| Crystal | System | Method | Remark | Length of the shortest molybdenum–molybdenum bond [Å] | Longest Mo-Mo bond distance [Å] | Substrate–adsorbate bond distance d(Mo–Si) [Å] |
|---|---|---|---|---|---|---|
| pristine molybdenum (110) substrate | surface Mo atom (bonded to 10 Mo, and to Si of the adsorbate; level with the adsorbate-free surface's top heavy atom; one of 2 alike) beside reacted SiH2 (split into SiH (on Mo) and H (on Mo)), at a coverage of 0.89/nm² | r²SCAN+rVV10 | other products may be lower | 2.64 | 3.30 | 2.43 |